Simulation summary

formula & space group & case & theory & remark & result \\
\hline
gas-phase reaction Mo(NEt2)6 → Mo(NHEt)(NEt2)5 + C2H4 & - & - & transition-state theory on r2SCAN-D4//PBE0-D3(BJ) & not checked against measurements; the program warned about an electronic state; a species has a lower, rearranged form & log10 of the high-pressure-limit rate constant in s⁻¹ at 200 °C -14.5; log10 of the high-pressure-limit rate constant in s⁻¹ at 300 °C -9.5; log10 of the high-pressure-limit rate constant in s⁻¹ at 400 °C -6.0 \\
gaseous Ni(dmamp)2 & - & name: bis(1-dimethylamino-2-methyl-2-propoxo)nickel & binary-encounter-Bethe (BEB) theory on Hartree-Fock orbitals with an ωB97M-V threshold & not checked against measurements; Hartree-Fock's electronic state may differ from DFT's & total cross section for ionization by electron impact at 50 eV 35.3 Å²; total cross section for ionization by electron impact at 70 eV 38.9 Å²; total cross section for ionization by electron impact at 100 eV 39.2 Å²; total cross section for ionization by electron impact at 200 eV 32.9 Å²; total cross section for ionization by electron impact at 500 eV 20.2 Å²; total cross section for ionization by electron impact at 1000 eV 12.5 Å² \\
InP & - & In vacancy (V$_{In}$), charge -1, spin 1, about C2v symmetry, nucleus: In with 4 P at 2.51 to 2.59 Å, 4.91 Å from the atom with the most spin, mean of 2 alike & DD-PBE0 on HSE06 geometries & a lower, rearranged state exists; the ground state is unsure; the isotropic part lacks core polarization & A$_{iso}$(¹¹⁵In) -12.2 MHz; axial hyperfine parameter b for indium-115 (with A∥ = a + 2b) -0.21 MHz \\
Co at the Σ = 9 (114)[1-10] symmetric tilt grain boundary in bcc W & - & substitutional (W replaced), solute loading 4.69 atoms per nm² & r²SCAN & the functionals differ on the solute's moment & magnetic moment at the Co solute site 1.26 μ_B \\
gaseous CuH(vtms)⁺ & - & doublet, rearranged, cation of: hydrido(vinyltrimethylsilane)copper & ωB97X-D3(BJ) & - & zero point energy (ZPE) 4.508 eV \\
SiH2(NEt2)2 adsorbed on hydroxylated hexagonal La2O3(0001), with 10.0 OH per nm² & - & adsorbed as the whole molecule, 0.83 per square nanometre & r2SCAN+rVV10 & one of several forms of this termination; the surface is metastable, as it has a lower form; a bond of the surface opens & shortest adsorbate–surface H–La distance 2.53 Å; shortest adsorbate–surface Si–O distance 1.71 Å; shortest O-H···N hydrogen bond length, from surface H to acceptor N 1.87 Å; largest change in Si–N bond distance upon adsorption 0.106 Å; largest change in Si–H bond distance upon adsorption 0.098 Å; largest change in C–N bond distance upon adsorption 0.016 Å \\
the aqueous cleavage of the Ge-Si bond of Ge(SiH3)2F-SiH3 (a cluster model of SiGe) by HF & - & 3 further explicit waters, etchant at 1 mol/L, associative path & LC-ωPBE-D3(BJ)/SMD//B3LYP-D4 & this method missed its lab check; ωB97M-V's barriers for Ge and SiGe are far above those from measured etch rates & Gibbs free energy of activation ΔG‡ at 25 °C for the greatest climb from the reactants or any previously reached minimum 167.8 kJ mol⁻¹; log10 of the per-bond transition state theory rate in s⁻¹ at 25 °C in 1 M etchant -16.6 \\
tBuNH2 adsorbed on fluorinated α-Al2O3(0001), with 15.3 bridging F per nm² & - & adsorbed as the whole molecule, 0.73 per square nanometre & r2SCAN+rVV10 & - & E$_{def}$,surf 0.06 eV; deformation energy of the adsorbate 0.00 eV; adsorbate-surface interaction energy relative to the deformed fragments -0.44 eV; nonlocal dispersion contribution to the adsorption energy -0.25 eV \\
amorphous indium gallium oxide with an atomic In:Ga ratio of 3:1 & - & O atom (bonded to 1 In and 2 Ga; 2.74 Å from the defect) at an O vacancy holding two H (charge +2; as one H on metal and a hydroxyl; the missing O was bonded to 1 In and 2 Ga; nearest metals In at 1.8 Å, Ga at 1.8 Å, Ga at 2.7 Å, Ga at 2.9 Å and Ga at 3.5 Å) & HSE06 on r2SCAN geometries & such values missed their lab check; a learned potential made the glass & oxygen-17 quadrupolar coupling C_Q 5.15 MHz \\
beta-Si$_3$N$_4$ & P6$_3$/m & antisite Si on the N sublattice next to a N vacancy (Si$_{N}$–V$_{N}$), charge -3, spin 1/2, on the N site with 3 Si at a mean 1.74 Å and the N site with 3 Si at a mean 1.74 Å, about C1 symmetry, nucleus: Si with 3 N at 1.75 to 1.80 Å and 1 Si at 2.18 Å, 5.21 Å from the atom with the most spin & HSE06 & the isotropic part lacks core polarization & ²⁹Si isotropic hf coupling (A$_{xx}$ + A$_{yy}$ + A$_{zz}$)/3 -48.5 MHz; axial component b of the ²⁹Si hyperfine tensor (A∥ = a + 2b) -2.89 MHz \\
a free-standing (010) film of 6 cation layers cut from monoclinic (P21/c) ZrO2 & - & with 1 NH3 taken up on each face per 27 Å² cell & one-shot HSE06 on r2SCAN+rVV10 orbitals and geometries & not checked against measurements; sensitive to the arrangement of H & Δ(E$_{vac}$ − E$_{VBM}$) relative to the bare film (bulk VBM, mean of the two faces) -1.42 eV \\
pristine Pt(111) & - & HfCl4 adsorbed, cell footprint 1.07 nm² & optB88-vdW//r2SCAN+rVV10 & not checked against measurements; its electronic state is in doubt & energy change on adsorption of the intact molecule (negative if bound) -1.52 eV \\
gaseous AlMe2Cl(py) & - & py: pyridine & PBE0-D3(BJ) & - & electric dipole moment 7.68 D; HOMO eigenvalue -6.88 eV; theoretical ΔE$_{HOMO}$-LUMO 4.66 eV; zero-point energy (ZPE) 431.5 kJ mol⁻¹; standard molar entropy at 298 K 461 J/(mol K); strongest infrared absorption peak, harmonic wavenumber 692 cm⁻¹ \\
atomic N adsorbate/Mo(321) system & - & - & r2SCAN+rVV10//rev-vdW-DF2 & the same calculation in rev-vdW-DF2 missed its lab check & formation energy ΔE$_f$ with respect to gaseous NH$_3$ and H$_2$ -0.86 eV \\
bare Cu2O(111) & - & ordered monolayer of the sulfonic acid C6H6O3S (R-SO3H → RSO3* + H*, R = phenyl, H* on a surface anion), 3.23 molecules per nm², 1 per cell & rev-vdW-DF2 & this kind of calculation missed its lab check; a non-stoichiometric surface may be more stable; includes a rearrangement of the surface & SAM thickness (uncoated surface's top atom to molecules' top atom, H atoms excluded) 5.9 Å \\
otherwise H-saturated Si(111) surface & - & band of the Si-H stretch of SiH bonded to three Si (2 modes per cell) at the reacting site before the step SiH2Cl2(g) → SiHCl2* + H* (at two neighbouring top atoms (bare Si and bare Si)), cell covering 1.2 square nanometres & PBEsol & - & average bond length for the stretching mode 1.508 Å \\
hydroxylated monoclinic HfO$_2$(-111) with terminal and bridging OH densities of 2.3 and 2.3 nm⁻² respectively & - & band of the rock of CH3 bonded to O (6 modes per cell) at the reacting site after the step O-H* + Hf(OMe)4 → O-Hf(OMe)3* + MeOH, cell covering 1.3 square nanometres & r2SCAN+rVV10 & such values missed their lab check in r2SCAN+rVV10; the product may have lower forms & lowest harmonic frequency in the band 1176 cm⁻¹; position of the band's highest-lying mode in the harmonic approximation 1199 cm⁻¹ \\
GaAl7N8 & Cm & interstitial Si, an ordered alloy & DD-RSH-CAM & a lower state may be missing; this method missed its lab check & (4+/2+) level relative to the valence band maximum 2.84 eV; (4+/2+) level's depth below the conduction band minimum 3.15 eV; (2+/0) level relative to the valence band maximum 4.07 eV; (2+/0) level's depth below the conduction band minimum 1.92 eV; (0/1−) level relative to the valence band maximum 4.61 eV; (0/1−) level's depth below the conduction band minimum 1.37 eV \\
the gas-phase oxidative addition Ru(PhEt) + HI → RuH(PhEt)I & - & PhEt: ethylbenzene & ωB97M-V//ωB97X-D3(BJ) (ωB97X-V for some structures) & this method missed its lab check on activation energies & transition-state enthalpy relative to the separated reactants at 298 K for the triplet pathway -61.6 kJ mol⁻¹ \\
the gas-phase dissociation AlH(OtBu) → Al(OtBu) + H & - & - & r2SCAN-D4//ωB97X-D3(BJ) & not checked against measurements & dissociation energy at 0 K 1.66 eV \\
coherent epitaxial Au layer on the clean WC(0001) surface with W as the outermost substrate layer & - & 3 ML coverage & r2SCAN+rVV10 & - & work function 5.13 eV; shortest interfacial bond length to substrate W 2.79 Å; first-layer Bader charge per atom -0.33 e; magnitude of the Hirshfeld spin population N↑ − N↓ per atom in the top layer 0.00 μ_B; top-layer d-band centroid relative to the Fermi energy -3.66 eV \\
MgZn7Se8 & F-43m & Ti on Mg's site, an ordered alloy & DD-RSH-CAM & - & nearest-neighbour distance d$_{NN}$ of Ti (neighbour: Se), charge +2 2.39 Å; displacement of Ti from the lattice site in charge state +2 0.02 Å; nearest-neighbour distance d$_{NN}$ of Ti (neighbour: Se), charge +1 2.48 Å; displacement of Ti from the lattice site in charge state +1 0.02 Å; nearest-neighbour distance d$_{NN}$ of Ti (neighbour: Se), charge 0 2.58 Å; displacement of Ti from the lattice site in charge state 0 0.01 Å \\
ordered Hf$_{0.5}$Zr$_{0.5}$O$_2$ & Pc & interstitial H next to interstitial H (H$_{i}$–H$_{i}$), polar o-phase, (001) planes stacked Hf/Zr/Hf/Zr, q = -2 & r²SCAN & - & atoms-in-molecules (AIM) charge of one oxygen atom 4.2 Å from the defect's center -1.33 e; atoms-in-molecules (AIM) charge of one oxygen atom 4.3 Å from the defect's center -1.31 e; atoms-in-molecules (AIM) charge of one oxygen atom 4.4 Å from the defect's center -1.34 e \\
free pair of neutral molybdenum and cesium atoms & - & lowest electronic state found, unrestricted calculation & scalar-relativistic r2SCAN & - & S² expectation value at an internuclear distance of 2.4 Å 8.85; S² expectation value at an internuclear distance of 2.6 Å 8.89; S² expectation value at an internuclear distance of 2.8 Å 8.91; S² expectation value at an internuclear distance of 3 Å 8.93 \\